amorphous Si3N4 with 4.3 NH2 and 4.3 NH per nm², reaction Ru(dmbd)(CO)3 → RuC9H10O3(NH2)* (in which the surface's Si-N bond parts, with what it took from the surface in brackets; Ru(dmbd)(CO)3 = tricarbonyl(2,3-dimethylbutadiene)ruthenium) at a full inhibitor layer of acetic acid (bound by AcOH + NH2* → C2H3O2* + NH3; 4.3 per nm²), 1.16 nm² cell; r2SCAN+rVV10 (remark: not checked against measurements; its edge-sharing tetrahedra may be unusually reactive; one patch of a glass that a learned potential made; the slab has a lower form); transition-state energy (relative to the separated reactants): 0.95 eV; activation barrier (from the adsorbed state): 1.68 eV; shift of the transition-state energy by the inhibitor (inhibited less uninhibited surface, each at its best site): -0.05 eV; reaction energy (from the separated reactants to the adsorbed products): -0.61 eV
a-Al₂O₃ with an OH site density of 7.2 sites/nm², reaction [C6H6N]* + MoCp2H2 → H* + [C6H6N]MoH(C5H5)2 (MoCp2H2 = bis(cyclopentadienyl)dihydridomolybdenum) at a full inhibitor layer of aniline (bound by aniline + OH* → C6H6N* + H2O; 4.5 per nm²), less one molecule per cell,, 1.11 nm² cell; r2SCAN+rVV10 (remark: not checked against measurements; from a constrained structure, not a true saddle; one patch of a glass that a learned potential made; the slab has a lower form); transition-state energy (relative to the separated reactants): 2.43 eV; activation barrier (from the adsorbed state): 3.11 eV
Mo (110), bare, reaction [S]* + Mo(CO)6 → [S]Mo(CO)5* + CO at a full inhibitor layer of benzenethiol (bound by PhSH → C6H5* + S* + ½ H2; 2.0 per nm²), 1.54 nm² cell; rev-vdW-DF2//r2SCAN+rVV10 (remark: not checked against measurements; an unconfirmed saddle); transition-state energy (relative to the separated reactants): 0.20 eV; activation barrier (from the adsorbed state): 0.61 eV
W (110), bare, reaction Mo(NMe2)4 → Mo(NMe2)3* + NMe2* (Mo(NMe2)4 = tetrakis(dimethylamido)molybdenum) at a full inhibitor layer of aniline (bound by aniline → C6H6N* + ½ H2; 2.0 per nm²), less one molecule per cell,, 1.48 nm² cell; r2SCAN+rVV10 (remark: not checked against measurements); transition-state energy (relative to the separated reactants): -2.91 eV; activation barrier (from the adsorbed state): 0.10 eV; shift of the transition-state energy by the inhibitor (inhibited less uninhibited surface, each at its best site): 1.90 eV; reaction energy (from the separated reactants to the adsorbed products): -3.56 eV
a-SiO₂ with an OH site density of 4.1 sites/nm², reaction O-H* + HfCp2Cl2 → O-Hf(C5H5)2Cl* + HCl (HfCp2Cl2 = dichlorobis(cyclopentadienyl)hafnium) at a full inhibitor layer of bis(dimethylamino)dimethylsilane (bound by SiMe2(NMe2)2 + H* → SiC4H12N* + C2H7N; 2.1 per nm²), 1.45 nm² cell; r2SCAN+rVV10 (remark: not checked against measurements; an unconfirmed saddle; one patch of a glass that a learned potential made; the slab has a lower form); transition-state energy (relative to the separated reactants): 0.83 eV; activation barrier (from the adsorbed state): 1.69 eV; shift of the transition-state energy by the inhibitor (inhibited less uninhibited surface, each at its best site): 1.27 eV
a-HfO₂ with an OH site density of 6.7 sites/nm², reaction HfCl4 → HfCl3* + Cl* at a full inhibitor layer of benzenethiol (bound by PhSH + OH* → C6H5S* + H2O; 4.2 per nm²), less one molecule per cell,, 1.19 nm² cell; HSE06-D3(BJ)//r2SCAN+rVV10 (remark: not checked against measurements; one patch of a glass that a learned potential made; the top may be a constrained point on the way into the layer); transition-state energy (relative to the separated reactants): -0.66 eV; activation barrier (from the adsorbed state): 0.94 eV; shift of the transition-state energy by the inhibitor (inhibited less uninhibited surface, each at its best site): 1.71 eV
a-TiO₂ with an OH site density of 4.1 sites/nm², reaction [C5H7O2]* + MoCl5 → Cl* + [C5H7O2]MoCl4* at a full inhibitor layer of acetylacetone (enol) (bound by Hacac + OH* → C5H7O2* + H2O; 2.0 per nm²), 1.46 nm² cell; r2SCAN+rVV10 (remark: not checked against measurements; from a constrained structure, not a true saddle; one patch of a glass that a learned potential made; the constraint may raise the top); transition-state energy (relative to the separated reactants): -0.59 eV; activation barrier (from the adsorbed state): 0.30 eV
ScF₃(100) surface at its five-coordinated site, ligand transfer F* + BCl3 → Cl* + BFCl2, which hands Cl to a top Sc atom (originally bonded to 5 F), 1.62 nm² cell; r2SCAN+rVV10 (remark: this method missed its lab check on barriers; a higher saddle may lie on the way; a lower path may exist; the saddle covers only a later part of the step); transition-state energy (relative to the separated reactants): -1.02 eV
Cu (111), bare, reaction Ru(dmbd)(CO)3 → Ru(CO)3* + dmbd* (Ru(dmbd)(CO)3 = tricarbonyl(2,3-dimethylbutadiene)ruthenium) at a full inhibitor layer of butylphosphonic acid (bound by BuPO3H2 → PC4H10O3* + ½ H2; 5.4 per nm²), 1.48 nm² cell; optB88-vdW//r2SCAN+rVV10 (remark: not checked against measurements; a surface atom is drawn up, over an unknown barrier; its electronic state is in doubt; the top may be a constrained point on the way into the layer); transition-state energy (relative to the separated reactants): 2.89 eV
sp²-bonded a-BN, reaction B-N + NH3 → B-NH2 + H-N of one molecule with one B-N bond, at one 1.46 Å bond picked as typical, with the attacked B bonded to 3 N, and the leaving N to 3 B at angles of 106° and 128° to the bond; r2SCAN+rVV10 (remark: barely checked against measurements; the glass is a bond-switching model; other bonds change too; probably about 0.2 eV too low, to judge by coupled cluster on molecules; the highest of 2 saddles); transition-state energy (relative to the free gas and the empty glass): 1.99 eV
clean TiN(100), reaction MoO2Cl2 → MoO2Cl* + Cl* at a full inhibitor layer of pyridine (bound by pyridine → C5H4N* + ½ H2; 4.5 per nm²), 1.78 nm² cell; r2SCAN+rVV10 (remark: not checked against measurements; from a constrained structure, not a true saddle; the top may be a constrained point on the way into the layer); transition-state energy (relative to the separated reactants): -0.69 eV; shift of the transition-state energy by the inhibitor (inhibited less uninhibited surface, each at its best site): 3.26 eV
Ru (0001), bare, reaction Hf(NMe2)4 → C8H23HfN4* + H* (by C-H scission; Hf(NMe2)4 = tetrakis(dimethylamido)hafnium) at a full inhibitor layer of 1,2,4-triazole (bound by triazole → C2H3N3*; 3.8 per nm²), 1.57 nm² cell; optB88-vdW//r2SCAN+rVV10 (remark: not checked against measurements); transition-state energy (relative to the separated reactants): -0.38 eV; activation barrier (from the adsorbed state): 0.66 eV; shift of the transition-state energy by the inhibitor (inhibited less uninhibited surface, each at its best site): 2.34 eV; reaction energy (from the separated reactants to the adsorbed products): -0.60 eV
Co (0001), bare, reaction Ru(EtCp)2 → Ru(EtCp)* + EtCp* (Ru(EtCp)2 = bis(ethylcyclopentadienyl)ruthenium) at a full inhibitor layer of acetic acid (bound by AcOH → C2H3O2* + ½ H2; 6.8 per nm²), 1.47 nm² cell; r2SCAN+rVV10 (remark: not checked against measurements; a structure isn't fully relaxed; a surface atom is drawn up, over an unknown barrier; from a constrained structure, not a true saddle); transition-state energy (relative to the separated reactants): 4.88 eV; activation barrier (from the adsorbed state): 5.37 eV; shift of the transition-state energy by the inhibitor (inhibited less uninhibited surface, each at its best site): 5.49 eV